Within AM05, MgZrS3 (P1, no. 1) is found to have an average electron effective mass of 0.57 m_e.
LaAuTi2O6 (P4/mmm) was studied in PBEsol, where its average electron effective mass equals 0.40 m_e.
InGaAl2P4 (Pm, no. 6) was studied in r2SCAN, where its average electron effective mass equals 0.29 m_e.
Within LDA, Mg2SSe (P4/mmm, no. 123) (-1.5% axial strain in the [110] direction) is found to have an average electron effective mass of 0.31 m_e.
alpha-beryllium chloride ((001)-plane biaxial strain: +3.6%) was studied in PBEsol+D3, where its average electron effective mass equals 0.37 m_e.
Within PBEsol, Ge3Si7 (R3m, no. 160) ((010)-plane biaxial strain: +0.8%) (remark: doubtful: the gap is so narrow that the bands may be inverted) is found to have an average electron effective mass of 0.27 m_e.
Within PBE, ZnIn2Se4 (I-4) is found to have an average electron effective mass of 0.12 m_e.
A two-dimensional crystal of InSe (indium monoselenide) (biaxial in-plane strain ε = +1.5%) was studied in PBE+D3(BJ)+SOC, where its average electron effective mass equals 0.17 m_e.
Within LAK, MgHfSi2O7 (C2) is found to have an average electron effective mass of 0.64 m_e.
Within PBE, a two-dimensional crystal of CrOI (remark: not the ground state; doubtful: the gap is so narrow that the bands may be inverted) is found to have an average electron effective mass of 0.75 m_e.
Zn3O2S (Imm2, no. 44) (P = 6 GPa) was studied in LDA, where its average electron effective mass equals 0.16 m_e.
Within r2SCAN, Sc4AlBN6 (P3m1, no. 156) (fixed Ga4AlBN6 cell) (remark: doubtful) is found to have an average electron effective mass of 1.16 m_e.
ZrTi3O8 (P-4m2, no. 115) was studied in optB88-vdW, where its average electron effective mass equals 0.70 m_e.
Al4PAs2Sb (R3m) was studied in PBE+D3(BJ), where its average electron effective mass equals 0.35 m_e.
Li2SiO3 (lithium metasilicate) (Cmc21, no. 36) ((001)-plane biaxial strain: -3.6%) was studied in r2SCAN, where its average electron effective mass equals 0.57 m_e.
GeSi2O6 (C2, no. 5) was studied in r2SCAN, where its average electron effective mass equals 0.53 m_e.